First-principles data

At the r²SCAN level, YTaO2(TeO3)2 (space group Cmce, no. 64) shows an energy offset between the first and second valence bands of 0.00 eV.
According to r²SCAN, Cs4V2O7 (space group C2/m, no. 12) has an energy offset between the first and second valence bands of 0.00 eV.